r2SCAN+rVV10 run on Pd_4/NH-TiN(111) (full NH layer on the next N sites), lowest-energy structure lying parallel to the surface (remark: a lower flat form between the capping groups may have been missed; an idealized termination) finished: shortest Pd-Pd distance in the cluster = 2.53 Å, shortest bond length to surface H = 1.90 Å, cluster net charge from Bader analysis = -0.39 e, net spin magnetization of the cluster by Hirshfeld partitioning = 1.0 μB, cluster/support interaction energy with the isolated cluster kept at its adsorbed geometry (positive for attraction) = 2.21 eV
r2SCAN+rVV10 run on a 4-atom Pd cluster on Ru(0001), lowest heaped or upright form finished: shortest Pd-Pd distance in the cluster = 2.59 Å, shortest bond length to surface Ru = 2.57 Å, cluster net charge from Bader analysis = -0.48 e, net spin magnetization of the cluster by Hirshfeld partitioning = 0.0 μB, cluster/support interaction energy with the isolated cluster kept at its adsorbed geometry (positive for attraction) = 8.68 eV